Computed values

## La6IrP2Se3 (P-1), neutral La interstitial, 36-atom cell, from the pure elements
r2SCAN results
E_form: 3.17 eV

## InSb2O4Br (P4/mmm, no. 123), neutral V_In center, 32-atom supercell, elemental reference states
PBEsol results
E_form: 5.86 eV

## Ag2CuAl (P2/m, no. 10), neutral V_Cu center, 32-atom supercell, elemental reference states
HSE06 results
remark: doubtful: it includes the strain energy of another functional's geometry
E_form: 0.69 eV

## Nb2Mo4IrAl (Pm), neutral Nb vacancy (site 1 of 2), 32-atom cell, from the pure elements
HSE06 results
remark: doubtful: it includes the strain energy of another functional's geometry
E_form: 3.54 eV

## Pd5AuIn4 (P4/mmm, no. 123), neutral V_Pd center (next to 4 Au, 4 In and 6 Pd), 40-atom supercell, elemental reference states
PBEsol results
E_form: 0.93 eV

## Ga2Al2TeSe3 (P3m1), neutral Se vacancy (site 2 of 6), 48-atom cell, from the pure elements
PET-OMat-S+D3(BJ) (machine-learned potential) results
E_form: 3.00 eV

## NbCrN (P4/nmm, no. 129), neutral V_Nb center, 24-atom supercell, elemental reference states
OFR2 results
E_form: 3.06 eV

## SrGa6 (P4/mmm, no. 123), neutral H_i center, in the strontium-rich limit, using a cell of 28 atoms
HSE06 results
remark: doubtful: it includes the strain energy of another functional's geometry
E_form: 1.64 eV

## Sc5AlN6 (Pmmm, no. 47), neutral O_i center, 48-atom supercell, elemental reference states
mBEEF results
remark: doubtful: it includes the strain energy of another functional's geometry
E_form: -0.19 eV

## KNa2P (Pmmn, no. 59), neutral He_i center, 32-atom supercell, elemental reference states
SevenNet-l3i5+D3(BJ) (machine-learned potential) results
E_form: -0.24 eV

## Cd6S4SeTe (P3m1, no. 156), neutral V_Cd center (site 4 of 6), 36-atom supercell, elemental reference states
SevenNet-l3i5+D3(BJ) (machine-learned potential) results
E_form: 2.63 eV

## YbCu4Cd (F-43m, no. 216), neutral Yb_Cd center, 24-atom supercell, elemental reference states
PBEsol results
E_form: 0.27 eV

## Ti6PtIn (Pm-3), neutral O interstitial, 32-atom cell, from the pure elements
SevenNet-l3i5 (machine-learned potential) results
E_form: -3.93 eV

## Mo3ReS5Se3 (Cm), neutral S vacancy (site 1 of 5), 24-atom cell, from the pure elements
r2SCAN+rVV10 results
remark: doubtful: the cells may differ in a second way, such as a distortion that only some of them made, so their differences needn't come from the stated change
E_form: 3.43 eV

## Nb10Ga3Sn3 (P1), neutral Ga vacancy (next to 2 Ga and 8 Nb), 32-atom cell, from the pure elements
r2SCAN+SOC results
remark: doubtful: it includes the strain energy of another functional's geometry
E_form: 3.31 eV

## MgSc2SnN4 (Pmm2), neutral Sc vacancy (site 2 of 2), 32-atom cell, from the pure elements
HSE06 results
remark: doubtful: it includes the strain energy of another functional's geometry
E_form: 10.72 eV

## Pd3NiSb8 (R-3, no. 148), neutral C_i center, 24-atom supercell, elemental reference states
r2SCAN+SOC results
remark: doubtful: it includes the strain energy of another functional's geometry
E_form: 3.51 eV

## MnTa2F12, neutral V_F center (site 6 of 6) in a sheet, 30-atom supercell, elemental reference states
optB88-vdW results
remark: doubtful: it includes the strain energy of another functional's geometry
E_form: 5.82 eV

## SrRuCoO6 (P312, no. 149), neutral O_i center, 27-atom supercell, elemental reference states
PBEsol results
E_form: 0.79 eV

## CoPd7 (Fm-3m, no. 225), neutral H_i center, in the palladium-rich limit, using a cell of 32 atoms
HSE06 results
remark: doubtful: it includes the strain energy of another functional's geometry
E_form: 0.07 eV

## TiNbZn4 (F-43m, no. 216), neutral V_Nb center, 24-atom supercell, elemental reference states
PET-OMAD-S (machine-learned potential) results
E_form: 1.92 eV

## In4P2AsSb (P3m1, no. 156), neutral V_In center (next to 3 P and 1 Sb), 32-atom supercell, elemental reference states
PBEsol results
remark: doubtful
E_form: 2.92 eV

## WMo3Se8 (Imm2), neutral W-on-Mo antisite (site 2 of 2), 24-atom cell, from the pure elements
MACE-MPA-0 (machine-learned potential) results
remark: doubtful: it includes the strain energy of another functional's geometry
E_form: 0.38 eV

## Ba2IrPtGe (P4/nmm), neutral Pt vacancy, 30-atom cell, from the pure elements
rev-vdW-DF2 results
remark: doubtful: it includes the strain energy of another functional's geometry
E_form: 0.81 eV

## MnPd2O6 (P-31m, no. 162), neutral V_Pd center, 27-atom supercell, elemental reference states
PBEsol results
remark: doubtful: it includes the strain energy of another functional's geometry
E_form: 3.63 eV

## CoAl6Si2 (P31m, no. 157), neutral V_Al center (12-fold site), 27-atom supercell, elemental reference states
SCAN+rVV10 results
E_form: 1.67 eV

## ZrNbTe4 (C2/m), neutral Te-on-Nb antisite, 36-atom cell, from the pure elements
rev-vdW-DF2 results
remark: doubtful: it includes the strain energy of another functional's geometry
E_form: 2.16 eV

## SrZn2InGa (I4mm, no. 107), neutral Zn_Sr center, 25-atom supercell, elemental reference states
PET-OMAD-S (machine-learned potential) results
E_form: 2.89 eV

## Ga2AlB2As5 (R3m, no. 160), neutral V_As center (next to 3 Al and 1 Ga), 30-atom supercell, elemental reference states
r2SCAN+D3(BJ) results
remark: doubtful: it includes the strain energy of another functional's geometry
E_form: 3.14 eV

## YLuSc2O6 (R3), neutral Sc interstitial, 40-atom cell, from the pure elements
PBEsol results
E_form: 3.02 eV

## La13Zn2 (P-1, no. 2), neutral La_i center, in the lanthanum-rich limit, using a cell of 30 atoms
vdW-DF-C09 results
remark: doubtful: it includes the strain energy of another functional's geometry
E_form: 0.75 eV

## Sc2SbTe (R-3m, no. 166), neutral V_Sc center, 28-atom supercell, elemental reference states
PET-OMAD-S (machine-learned potential) results
E_form: 1.77 eV